Simulation summary

a-GaZnO (Ga:Zn = 2:1), O atom (bonded to 2 Ga and 2 Zn at 1.94 to 2.04 Å), defect-free, melt-quenched sample 8 / r2SCAN (remark: such values missed their lab check; a learned potential made the glass) / C_Q(¹⁷O) -2.21 MHz / electric-field-gradient (EFG) asymmetry η 0.80
a-GaZnO (Ga:Zn = 5:1), O atom (bonded to 3 Ga; 2.68 Å from the defect) at interstitial H (charge -1; as H on metal; nearest metals Zn at 1.6 Å, Ga at 1.8 Å, Ga at 2.7 Å, Ga at 2.8 Å and Ga at 2.8 Å) / r2SCAN (remark: such values missed their lab check; a learned potential made the glass; usually not the lowest form at this charge) / C_Q(¹⁷O) 5.74 MHz / electric-field-gradient (EFG) asymmetry η 0.19
a-InGaZnO (In:Ga:Zn = 2:3:1), O atom (bonded to 1 In and 2 Ga; 2.93 Å from the defect) at interstitial H (charge -1; as H on metal; nearest metals Ga at 1.5 Å, Ga at 2.4 Å, Ga at 2.8 Å, Ga at 3.1 Å and Ga at 3.3 Å) / LAK on r2SCAN geometries (remark: such values missed their lab check; a learned potential made the glass; usually not the lowest form at this charge; includes a lasting rearrangement of the glass) / C_Q(¹⁷O) 3.95 MHz
a-GaZnO (Ga:Zn = 1:1), O atom (bonded to 3 Ga and 1 Zn; to 2 Ga and 1 Zn without the defect; 2.33 Å from the defect) at an O vacancy holding two H (charge +2; as one H on metal and a hydroxyl; the missing O was bonded to 2 Ga and 1 Zn; nearest metals Ga at 1.7 Å, Ga at 1.9 Å, Zn at 2.3 Å, Zn at 2.7 Å and Ga at 3.4 Å) / LAK on r2SCAN geometries (remark: such values missed their lab check; a learned potential made the glass) / C_Q(¹⁷O) -3.58 MHz
a-InGaO (In:Ga = 2:1), O atom (bonded to 2 In and 1 Ga at 1.82 to 2.08 Å), defect-free, melt-quenched sample 8 / HSE06 on r2SCAN geometries (remark: such values missed their lab check; a learned potential made the glass) / C_Q(¹⁷O) 6.06 MHz